Simulation summary

* Ge2 Pd3 Pt1 Si2 (Amm2, no. 38), on the lattice of PtNi3Ge2Si2: DFT (r2SCAN) mean distance to the nearest neighbour 2.389 Å, mean distance from the Pd site to its 6 nearest neighbours 2.459 Å
* α-germanium telluride, +1.5% shear strain between [0001] and [1-100]: hybrid DFT (HSE06) mean distance to the nearest neighbour 2.809 Å, shortest distance from Ge to its first shell of neighbours 2.809 Å, longest distance from Ge to its first shell of neighbours 3.309 Å
* BaPt2Al2 (I4/mmm), on the lattice of BaPt2Zn2: DFT (r2SCAN) mean distance to the nearest neighbour 2.709 Å, mean distance from the Al site to its 4 nearest neighbours 2.533 Å
* Ba1 Bi4 Cs4 Sr3 (I$\bar{4}$2m, no. 121), +1.6% biaxial strain in the (001) plane, other dimensions held: hybrid DFT (HSE06) mean distance to the nearest neighbour 3.603 Å, shortest distance from Ba to its first shell of neighbours 3.517 Å, longest distance from Ba to its first shell of neighbours 3.517 Å